DFT results

## TbHO2 (P21/m)
HSEsol results
calculated band gap: 4.2 eV

## Ga2SnTe (I-42d), (110) face, 8.7 Å film
GGA-PBEsol results
calculated band gap: 0.4 eV

## Y3Sc2, (001) film, about 8 Å thick ({11-21} on the underlying hexagonal axes)
r2SCAN meta-GGA results
calculated band gap: 0.0 eV

## CoNi4 (C2/m)
PBEsol+DMFT results
calculated band gap: 0.0 eV